Simulation summary

* SrTcO3 [C2/m], Ga-for-Tc substitution, 1-in-6 replacement: HSEsol (remark: doubtful: the cell isn't fully relaxed) calculated largest energy gap near the Fermi level 1.235 eV, calculated energy separation between the highest filled and lowest empty states 1.235 eV
* BeSnSb2(110) slab [I-42d], film 14.9 angstroms in thickness: HSE06 calculated minimum direct band gap 0.781 eV
* Au4Ag3Sn2(110) slab [C2/m], film 7.7 angstroms in thickness: MS1 (remark: doubtful: it includes the strain energy of another functional's geometry) specific surface energy 0.74 J m-2
* Sr2Pd4CuGe3 [C222], Au-for-Pd substitution (site 2 of 3), 1-in-12 replacement: PET-OMat-S (machine-learned potential) energy of substitution 0.59 eV
* CuN3C3H4Cl [P-1], neutral C interstitial, 24-atom cell: r2SCAN+D3(BJ) total magnetic moment per cell 2 Bohr magnetons
* NaCl-type gallium telluride: LDA (remark: doubtful) mean density of states in a window of roughly ±0.4 eV centred on E_F 0.469 states/eV per atom
* RaFeTeO6 [P312], neutral F in an interstitial position, supercell of 27 atoms: PBEsol total magnetic moment per cell 7 Bohr magnetons, largest local magnetic moment (spin contribution) 1.825 Bohr magnetons
* Ti3Se(010) slab [Cmcm], film 9.4 angstroms in thickness: MACE-MPA-0 (machine-learned potential) specific surface energy 1.53 J m-2
* Zr3Sn [Pmmn]: r2SCAN E_form -0.39 eV per atom
* BaAgBiSe3 [P21/m], (010) surface, 6.4 Å film: HSE06 specific surface energy 0.51 J m-2
* Zr5Sc3Pb8 [Cm]: r2SCAN calculated density 9.411 g/cm³, avg. NN distance r_NN 2.948 Å, unit-cell edge length a 11.75 Å, lattice parameter b 8.756 Å, c lattice constant 7.712 Å, conventional unit cell angle β 90.25 deg
* Hf3Ti3CuTe2 [P-62m]: PET-OMAD-S (machine-learned potential) elastic Debye temperature θ_D 289.0 K
* Sr3Au2Al7 [C2/m], In-for-Al substitution (7-fold site), 1-in-21 replacement: HSE06 (remark: doubtful: it includes the strain energy of another functional's geometry) energy of substitution 0.03 eV
* Ti2Mo2C3 [R-3m], neutral C vacancy (next to 3 Mo and 3 Ti), supercell of 28 atoms: HSE06 mean density of states in a window of roughly ±0.4 eV centred on E_F 0.299 states/eV per atom
* Zn4SnSiGe2P8 [Cm]: PET-OMAD-S (machine-learned potential) E_form -0.15 eV per atom
* YScIr [P31m], Hf-for-Y substitution, 1-in-9 replacement: r2SCAN mean density of states in a window of roughly ±0.4 eV centred on E_F 0.920 states/eV per atom
* Eu2CN2Cl2(100) slab [C2/m], film 4.7 angstroms in thickness: PBEsol avg. NN distance r_NN 1.978 Å, film thickness measured between the outermost atomic centers 3.179 Å, minimum nearest-neighbour distance 1.236 Å
* CdHgMg2SSe3 [Cm]: PET-OMAD-S (machine-learned potential) E_form -0.81 eV per atom
* MgZn5Se6 [P-62m]: r2SCAN (remark: doubtful) E_form -0.77 eV per atom
* Cu9Al2Ge [P4/mmm], neutral Ge-on-Cu antisite (site 2 of 4), supercell of 48 atoms: PBEsol mean density of states in a window of roughly ±0.4 eV centred on E_F 0.293 states/eV per atom
* ScSiTe3 [P-31m], sheet, 1 layer: LDA ionization potential 5.55 eV
* W4MoC5 [P-6m2], Ti substituting for W (site 1 of 2), 1 in 16: BEEF-vdW mean density of states in a window of roughly ±0.4 eV centred on E_F 0.256 states/eV per atom
* Ti2ZnN, (10-10) film, thickness of about 13 Å, with substitution of the outermost Ti by Zr: PBEsol avg. NN distance r_NN 2.203 Å, out-of-plane distance between the outermost atoms 11.77 Å, distance from a substituted site to the nearest host atom in the film 2.156 Å
* Sr2IrZn [R3m], La substituting for Sr (site 1 of 2), 1 in 14: GAM (remark: doubtful: it includes the strain energy of another functional's geometry) energy of substitution -0.59 eV
* TaTi2Sn2Se10 [C2/m]: rVV10 lowest optical-branch frequency at the BZ center (negative for an imaginary mode) -61.18 1/cm
* In2GaSe2S [P3m1], neutral Ga vacancy (site 1 of 2), 36-atom supercell, elemental reference states: r2SCAN+D3(BJ) defect formation enthalpy ΔH_f 2.44 eV
* FrNa2Bi, (010) film, about 8 Å thick (on the ordered crystal's own axes), with Li for the outermost Na: HSE06 calculated band gap 0.85 eV
* Pt5PdGe2Si(010) slab [Amm2], film 11.4 angstroms in thickness: HSE06 mean density of states in a window of roughly ±0.2 eV centred on E_F 0.223 states/eV per atom
* MgHfZrAg [P4mm]: HSE06 calculated band gap 0.00 eV
* Cu8Sn [I4/mmm], (001) surface, 7.4 Å film: WC (remark: doubtful: the k-mesh, or the interpolation on it, may be too coarse) mean density of states in a window of roughly ±0.2 eV centred on E_F 0.228 states/eV per atom
* ordered BaSe0.5Te0.5 [R-3m]: SevenNet-l3i5 (machine-learned potential) V/N 40.4 A^3/atom
* Mo3Al8 [C2/m], (100) surface, 4.5 Å film: r2SCAN+SOC vacuum work function 4.04 eV